Simulation summary

| Formula | System | Method | Result |
|---|---|---|---|
| transition state of the gas-phase oxidative addition Mo(CH2CHCH2)Cp(CO) + NH3 → MoH(CH2CHCH2)(NH2)Cp(CO) | singlet PES | ωB97X-D3(BJ) | magnitude of the imaginary frequency 1122 cm-1; C-H distance (additional bond between the two reactants) 1.71 Å; C-H Mayer bond order (additional bond between the two reactants) 0.20; total Hirshfeld charge on the first reactant's atoms 0.13 e |
| the transition state of the gas-phase reaction Hf(MeCp)2(CH3)2 + cyclo[NHSiH2NHSiH2] → Hf(cyclo[NSiH2NHSiH2])(MeCp)2(CH3) + CH4 | singlet path; second reactant: a molecular model of a silazane ring of two Si; surface modeled: silicon nitride | ωB97X-D3(BJ) | magnitude of the imaginary frequency 1142 cm-1; Hf-H distance (additional bond between the two reactants) 2.14 Å; Hf-H Mayer bond order (additional bond between the two reactants) 0.23; total Hirshfeld charge on the first reactant's atoms 0.09 e |
| transition state of the gas-phase ligand exchange Al(CH3)2Cl + SiH3N(CH3)2 → Al(N(CH3)2)(CH3)Cl + SiH3CH3 | singlet PES | ωB97X-D3(BJ) | magnitude of the imaginary frequency 277 cm-1; Al-Si distance (additional bond between the two reactants) 2.73 Å; Al-Si Mayer bond order (additional bond between the two reactants) 0.18; total Hirshfeld charge on the first reactant's atoms -0.02 e |
| transition structure for formation of MoH(O)2Br and SiBr(CH3)3 via gas-phase ligand exchange of MoO2Br2 with SiH(CH3)3 | singlet PES | ωB97X-D3(BJ) | magnitude of the imaginary frequency 161 cm-1; Mo-Si distance (additional bond between the two reactants) 3.25 Å; Mo-Si Mayer bond order (additional bond between the two reactants) 0.16; total Hirshfeld charge on the first reactant's atoms -0.16 e |
| the transition state of the gas-phase protolysis TiBr4 + (CH3)2NNH2 → Ti(CH3N(CH3)NH)Br3 + HBr | singlet path | ωB97X-D3(BJ) | magnitude of the imaginary frequency 82 cm-1; total Hirshfeld charge on the first reactant's atoms -0.42 e |
| transition structure for formation of RhH(CO)2 and BH2CH2CHCH2 via gas-phase ligand exchange of Rh(CH2CHCH2)(CO)2 with BH3 | step 1 of 2 along the singlet reaction coordinate | ωB97X-D3(BJ) | magnitude of the imaginary frequency 131 cm-1; Rh-B distance (additional bond between the two reactants) 2.45 Å; Rh-B Mayer bond order (additional bond between the two reactants) 0.28; total Hirshfeld charge on the first reactant's atoms 0.16 e |
| the transition state of the gas-phase silylation SiH3Cl + SiH4 → Si2H6 + HCl | singlet path | ωB97X-D3(BJ) | magnitude of the imaginary frequency 986 cm-1; Si-H distance (additional bond between the two reactants) 1.70 Å; Si-H Mayer bond order (additional bond between the two reactants) 0.30; total Hirshfeld charge on the first reactant's atoms -0.19 e |
| transition state of the gas-phase reaction Hf(CH3)2Cp2 + Si(OH)(CH3)(OSiH3)2 → Hf(OSi(CH3)(OSiH3)2)(CH3)Cp2 + CH4 | singlet path; second reactant: a molecular model of a silanol beside a methyl; surface modeled: a low-k organosilicate | ωB97X-D3(BJ) | magnitude of the imaginary frequency 363 cm-1; Hf-H distance (additional bond between the two reactants) 2.23 Å; Hf-H Mayer bond order (additional bond between the two reactants) 0.14; total Hirshfeld charge on the first reactant's atoms 0.04 e |
| the transition state of the gas-phase abstraction HfCl4 + SiCl3 → HfCl3 + SiCl4 | doublet path | ωB97X-D3(BJ) | magnitude of the imaginary frequency 52 cm-1; Hf-Si distance (additional bond between the two reactants) 2.79 Å; Hf-Si Mayer bond order (additional bond between the two reactants) 0.40; Hf-Cl distance (additional bond between the two reactants) 2.86 Å; Hf-Cl Mayer bond order (additional bond between the two reactants) 0.25; total Hirshfeld charge on the first reactant's atoms -0.12 e |
| TS of the silylation SiH2Cl2(g) + SiH4(g) → SiH3SiHCl2(g) + H2(g) | singlet PES | ωB97X-D3(BJ) | magnitude of the imaginary frequency 1370 cm-1; Si-H distance (additional bond between the two reactants) 1.58 Å; Si-H Mayer bond order (additional bond between the two reactants) 0.41; total Hirshfeld charge on the first reactant's atoms -0.12 e |
| the transition state of the gas-phase oxidative addition Ir(CH2CHCH2)(CO)2 + NH3 → IrH(CH2CHCH2)(NH2)(CO)2 | singlet path | ωB97X-D3(BJ) | magnitude of the imaginary frequency 1217 cm-1; total Hirshfeld charge on the first reactant's atoms 0.05 e |
| the transition state of the gas-phase silylation MoOCl4 + Si2Cl6 → MoO(SiCl3)Cl3 + SiCl4 | singlet path | ωB97X-D3(BJ) | magnitude of the imaginary frequency 179 cm-1; Mo-Cl distance (additional bond between the two reactants) 2.76 Å; Mo-Cl Mayer bond order (additional bond between the two reactants) 0.43; total Hirshfeld charge on the first reactant's atoms 0.28 e |